r2SCAN+U gives vanadium(IV) oxide (VO₂) (#62) an avg. Bader charge (V) of 2.18 e and an avg. Bader charge (O) of -1.09 e. r2SCAN meta-GGA gives Pa₂MnCdO₈ (#5) an avg. Bader charge (Cd) of 1.38 e, an avg. Bader charge (Mn) of 1.97 e, an avg. Bader charge (Pa) of 3.01 e and an avg. Bader charge (O) of -1.17 e.